Calculations on Ti₃Co₈Al (space group Pmmm) with SOGGA yield a spin polarisation near the Fermi level of -11.58 % and a largest spin moment on one atom of 0.338 μB.

With HSEsol, we obtain for a thin film exposing the (110) face of TiCo₂Si (roughly 8 Å in thickness, outermost Co sites occupied by Rh) a spin polarisation near the Fermi level of 5.16 %.

Calculations on a Ni substitutional on Fe in Sr₃TiFe₂O₉ (space group P3̄m1) (1/6 substitution) with DFT (r2SCAN) (remark: doubtful) yield a spin polarisation near the Fermi level of 62.32 %.

Calculations on RuNi2Pt2Pd (space group I-4m2) with HSE12 yield a spin polarisation near the Fermi level of -11.14 % and a largest spin moment on one atom of 2.145 μB.

With DFT (PBEsol), we obtain for FeCo₄Ga₃ (space group P4/mmm) (remark: doubtful) a spin polarisation near the Fermi level of -10.48 %.

With DFT (PBEsol), we obtain for Ba₃Fe₂O₈ (space group R3̄m) a spin polarisation near the Fermi level of 43.80 % and a largest spin moment on one atom of 2.138 μB.

Calculations on a Sc substitutional on Er in Cs₂NaErCl₆ (space group Fm3̄m) (1/4 substitution) with DFT (PBEsol) yield a spin polarisation near the Fermi level of -98.45 %, a net spin moment of the cell of 9 μB and a largest spin moment on one atom of 2.845 μB.

With hybrid DFT (HSE06), we obtain for the (100) surface of RuFeSi (space group Cmcm) (3.8 Å thick) a spin polarisation near the Fermi level of -33.23 % and a largest spin moment on one atom of 3.271 μB.